Calculated properties

Task: estimate the r2SCAN+SOC result for Ga substituting for As (site 2 of 2) in Sc8As3Se4 (C2/m) (1 in 6).
Answer: density of states within about 0.4 eV of the Fermi level 0.451 states/eV per atom

Task: estimate the r2SCAN result for hexagonal MgHf2C (P63/mmc).
Answer: density of states within about 0.4 eV of the Fermi level 0.584 states/eV per atom

Task: estimate the LDA result for a neutral V_B center in rhombohedral NbBSe (R-3m) (24 atoms/cell).
Answer: density of states within about 0.4 eV of the Fermi level 0.310 states/eV per atom

Task: estimate the TPSS result for tetragonal Ag12Sn2BiSb (I4/mmm).
Answer: density of states within about 0.4 eV of the Fermi level 0.285 states/eV per atom

Q: What does HSE06 give for a neutral Ge-on-Sn antisite in Nb3Mo3SnGe (R3) (32-atom cell)?
A: The density of states within about 0.4 eV of the Fermi level is 0.330 states/eV per atom.

Task: estimate the HSE06+D3(BJ) result for a N_S center (site 2 of 6) in trigonal NbW3S6Te2 (P3m1) (substitution level 1/18).
Answer: density of states within about 0.4 eV of the Fermi level 0.282 states/eV per atom

Q: What does TM give for Y2Pt4InGa3 (P-4m2)?
A: The density of states within about 0.4 eV of the Fermi level is 0.505 states/eV per atom.

Task: estimate the r2SCAN+SOC result for a neutral Ru-on-V antisite (site 2 of 2) in V2Ru5Ir (Amm2) (32-atom cell).
Answer: density of states within about 0.4 eV of the Fermi level 1.032 states/eV per atom

Task: estimate the r2SCAN result for an As_Ge center (site 1 of 2) in hexagonal dinickel germanide (Ni2Ge) (P-62m) (substitution level 1/9).
Answer: density of states within about 0.4 eV of the Fermi level 0.350 states/eV per atom

Task: estimate the r2SCAN+D3(BJ)-ATM+SOC result for a neutral V_N center (site 3 of 4) in orthorhombic TaW3N4 (Pmm2) (32 atoms/cell).
Answer: density of states within about 0.4 eV of the Fermi level 0.405 states/eV per atom

Q: What does r2SCAN give for a Si_Al center (site 3 of 3) in tetragonal Ca2Pd3Al4Ge (P-4m2) (12.5% Si-doped)?
A: The density of states within about 0.4 eV of the Fermi level is 0.416 states/eV per atom.

Task: estimate the WC result for D022 TiAl3 (I4/mmm).
Answer: density of states within about 0.4 eV of the Fermi level 0.459 states/eV per atom

Q: What does MS-B86bl give for a neutral Ti vacancy (next to 6 N) in Ti3CN2 (P4/nmm) (48-atom cell)?
A: The density of states within about 0.4 eV of the Fermi level is 0.292 states/eV per atom.

Task: estimate the PBEsol result for a N_C center (next to 2 Ti and 4 Zr) in tetragonal ZrTi2C3 (I4/mmm) (substitution level 1/15).
Answer: density of states within about 0.4 eV of the Fermi level 0.180 states/eV per atom

Q: What does SG4 give for a N_O center in cubic K2NbRuO6 (Fm-3m) (substitution level 1/24)?
A: The density of states within about 0.4 eV of the Fermi level is 0.428 states/eV per atom.

Q: What does optB88-vdW give for a N_Sn center (next to 2 Si and 2 Sn) in triclinic SiSn (P1) (substitution level 1/16)?
A: The density of states within about 0.4 eV of the Fermi level is 0.184 states/eV per atom.

Task: estimate the MS-PBEl result for an In_Ga center in rhombohedral BaMg2Ag2Ga2 (R-3m) (substitution level 1/8).
Answer: density of states within about 0.4 eV of the Fermi level 0.519 states/eV per atom

Task: estimate the HSE06 result for tetragonal Ni5SnGe (P4/mmm).
Answer: density of states within about 0.4 eV of the Fermi level 0.199 states/eV per atom

Task: estimate the GFN1-xTB (tight binding) result for a neutral V_Ge center (site 3 of 4) in trigonal SnSi5C2Ge4 (P3m1) (36 atoms/cell).
Answer: density of states within about 0.4 eV of the Fermi level 0.254 states/eV per atom

Q: What does HISS give for a neutral Pd_Ta center in tetragonal Ta2Pd9Zn (P4/mmm) (24 atoms/cell)?
A: The density of states within about 0.4 eV of the Fermi level is 0.311 states/eV per atom.

Q: What does PBEsol give for La substituting for Sr in Ba2SrIn (P4/mmm) (1 in 8)?
A: The density of states within about 0.4 eV of the Fermi level is 1.227 states/eV per atom.

Q: What does AM05 give for monoclinic Y5ZrSb6 (C2/m)?
A: The density of states within about 0.4 eV of the Fermi level is 0.297 states/eV per atom.

Task: estimate the HSE12s result for As substituting for S (next to 3 W) in W3VS6Se2 (Imm2) (1 in 12).
Answer: density of states within about 0.4 eV of the Fermi level 0.317 states/eV per atom

Task: estimate the rMS-RPBEl result for orthorhombic Nb5W3 (Cmmm).
Answer: density of states within about 0.4 eV of the Fermi level 0.906 states/eV per atom

Task: estimate the PBEsol result for HfZrSn (Pnma).
Answer: density of states within about 0.4 eV of the Fermi level 0.799 states/eV per atom, shear modulus (Hill average) 56.16 GPa, Young's modulus (Hill average) 145.7 GPa, Poisson's ratio (Hill average) 0.297, longitudinal speed of sound in a polycrystal 4.389 km/s and transverse speed of sound in a polycrystal 2.359 km/s

Task: estimate the TM result for V2ZrCrN4 (Pmmm).
Answer: density of states within about 0.4 eV of the Fermi level 0.688 states/eV per atom, spin polarisation near the Fermi level 45.59 % and largest spin moment on one atom 2.510 μB

Task: estimate the PBEsol result for triclinic Hf2TiMo3N6 (P1).
Answer: density of states within about 0.4 eV of the Fermi level 0.298 states/eV per atom

Task: estimate the WC result for a Bi_Ru center in tetragonal RuSn2 (I4/mcm) (25% Bi-doped).
Answer: density of states within about 0.4 eV of the Fermi level 0.484 states/eV per atom

Task: estimate the HISS result for rhombohedral Ti2CuAl3 (R-3m).
Answer: density of states within about 0.4 eV of the Fermi level 0.557 states/eV per atom

Task: estimate the HSE12s result for a neutral O_i center in rhombohedral Sc2GeTe (R-3m) (28 atoms/cell).
Answer: density of states within about 0.4 eV of the Fermi level 0.119 states/eV per atom

Task: estimate the LDA result for Y2Ni4CuAs3 (P-4m2).
Answer: density of states within about 0.4 eV of the Fermi level 0.576 states/eV per atom

Task: estimate the LDA result for a neutral C_i center in monoclinic Ti10PdSb5 (C2) (32 atoms/cell).
Answer: density of states within about 0.4 eV of the Fermi level 0.959 states/eV per atom